DFT-PBEsol gives tetragonal As2BaCoPd (I-4m2, no. 119) (remark: not the ground state) an average DOS within approximately ±0.2 eV of the Fermi level of 0.810 states/eV per atom and a spin polarisation in the vicinity of the Fermi level of -7.50 %.
DFT-PBE gives hexagonal Mn3Sn (P63/mmc, no. 194) (spins ferromagnetic) (remark: doubtful) an average DOS within approximately ±0.2 eV of the Fermi level of 0.858 states/eV per atom and a spin polarisation in the vicinity of the Fermi level of -1.52 %.
DFT-PBEsol predicts that CaCu5-type Cu5La (P6/mmm, no. 191) has an average DOS within approximately ±0.2 eV of the Fermi level of 0.661 states/eV per atom.
DFT-PBEsol gives Ru3VO6 (R3) (remark: doubtful) an average DOS within approximately ±0.2 eV of the Fermi level of 0.642 states/eV per atom.
DFT-r2SCAN gives orthorhombic HfSi4Ti3 (Pmmm, no. 47) (+4.5% biaxial strain in the (001) plane) an average DOS within approximately ±0.2 eV of the Fermi level of 0.555 states/eV per atom, an E_strain of 30.82 meV atom⁻¹ and a mean biaxial stress (tension positive) of 6.583 GPa.
revPBE predicts that a 2D sheet of ReSSe (on the lattice of WSSe) has an average DOS within approximately ±0.2 eV of the Fermi level of 1.102 states/eV per atom.
DFT-PBE gives cubic Ag2MnSn (Fm-3m, no. 225) an average DOS within approximately ±0.2 eV of the Fermi level of 0.345 states/eV per atom, an average v_F of 6.947 10⁵ m/s, a spin polarisation in the vicinity of the Fermi level of -34.95 %, an elastic stiffness c11 of 70.63 GPa, an elastic stiffness c12 of 81.80 GPa and an elastic stiffness c44 of 39.09 GPa.
DFT-r2SCAN predicts that hexagonal Ag3Ni2Sr (P6/mmm, no. 191) (+0.5% biaxial strain in the (0001) plane) (remark: doubtful) has an average DOS within approximately ±0.2 eV of the Fermi level of 0.506 states/eV per atom.
DFT-PBE predicts that rhombohedral AgAuCd6 (R-3m, no. 166) has an average DOS within approximately ±0.2 eV of the Fermi level of 0.286 states/eV per atom.
WC predicts that TiPt3Si4 (Pm) (-1.5% biaxial strain in the (001) plane) (remark: doubtful: the average over energy may be far from the value at the Fermi level itself, and can even change the other way) has an average DOS within approximately ±0.2 eV of the Fermi level of 0.561 states/eV per atom.
DFT-PBE predicts that cubic diindium monoxide (In2O) (Pn-3m, no. 224) has an average DOS within approximately ±0.2 eV of the Fermi level of 0.493 states/eV per atom.
DFT (LDA) predicts that monoclinic Cu7Ni (C2/m, no. 12) (-1.2% biaxial strain in the (001) plane) has an average DOS within approximately ±0.2 eV of the Fermi level of 0.362 states/eV per atom, an E_strain of 3.876 meV atom⁻¹ and a mean biaxial stress (tension positive) of -5.176 GPa.
optB86b-vdW gives TiSi (Cmmm) (-0.5% biaxial strain in the (010) plane) an average DOS within approximately ±0.2 eV of the Fermi level of 0.577 states/eV per atom, an average v_F of 4.247 10⁵ m/s, an E_strain of 0.542 meV atom⁻¹ and a mean biaxial stress (tension positive) of -0.900 GPa.
DFT-r2SCAN gives rhombohedral HfN5Nb2Zr2 (R3m, no. 160) (at 4 GPa) an average DOS within approximately ±0.2 eV of the Fermi level of 0.335 states/eV per atom.
DFT-PBE predicts that orthorhombic HfReV (Imma, no. 74) has an average DOS within approximately ±0.2 eV of the Fermi level of 0.504 states/eV per atom.
DFT-r2SCAN predicts that fluorite-type PtSn2 (-2.4% biaxial strain in the (001) plane, other dimensions held) has an average DOS within approximately ±0.2 eV of the Fermi level of 0.281 states/eV per atom and an average v_F of 9.637 10⁵ m/s.
PW91 gives monoclinic GeNiPtSi (Pm, no. 6) an average DOS within approximately ±0.2 eV of the Fermi level of 0.280 states/eV per atom.
DFT-PBE predicts that tetragonal PPbSbZn2 (P4mm, no. 99) (at 2 GPa) has an average DOS within approximately ±0.2 eV of the Fermi level of 0.401 states/eV per atom.
DFT (LDA) gives trigonal S3TeTiW (P3m1, no. 156) an average DOS within approximately ±0.2 eV of the Fermi level of 0.698 states/eV per atom and a highest spin moment of any atom of 0.000 μB.
DFT (LDA) predicts that delta1-molybdenum mononitride has an average DOS within approximately ±0.2 eV of the Fermi level of 0.520 states/eV per atom and an average v_F of 6.506 10⁵ m/s.
LDA (VWN) predicts that trigonal SSe3Sn2 (P3m1, no. 156) (on the lattice of W2SSe3) has an average DOS within approximately ±0.2 eV of the Fermi level of 0.528 states/eV per atom.
WC gives fluorite-type Al2Pt (Fm-3m) an average DOS within approximately ±0.2 eV of the Fermi level of 0.395 states/eV per atom and an average v_F of 9.897 10⁵ m/s.
DFT-PBE predicts that monoclinic Al4CaSi4Sr (P2/m, no. 10) (-2% biaxial strain in the (001) plane) (remark: doubtful) has an average DOS within approximately ±0.2 eV of the Fermi level of 0.097 states/eV per atom.
DFT-PBE predicts that TaTiN (P4/nmm) has an average DOS within approximately ±0.2 eV of the Fermi level of 0.969 states/eV per atom.